Computed values

yttrium niobate(001) slab (P2/c), slab thickness = 7.9 Å by r²SCAN → surface energy 1.0 J/m2
RhCoAl2 (P4/mmm) by GGA-PBE → lowest optical phonon at the zone centre (negative if imaginary) 164.9 cm⁻¹
Ta3AlSi2C5 (Cm) by GGA-PBEsol → mean distance from Si to its 3 nearest neighbours 1.911 Å, mean distance from Al to its 3 nearest neighbours 1.973 Å
antimony oxysulfide (C2/m), sheet, N = 2 layers by rev-vdW-DF2 → electron affinity 3.9 eV
AlIn3S6 (R3), neutral S vacancy (site 1 of 2), 30-atom cell, from the pure elements by GGA-PBEsol → defect formation energy 2.2 eV
ordered SnS0.5Te0.5 (Cm) by GGA-PBEsol → shortest distance between two atoms 2.883 Å
Cu3Ti-type Cu3Sn(100) slab, slab thickness = 8.5 Å by GGA-PBEsol → mean distance to the nearest neighbour 2.598 Å, distance between the film's outermost nuclei 6.783 Å, shortest distance between two atoms 2.555 Å
VCl3, sheet by GGA-PBE → work function 5.7 eV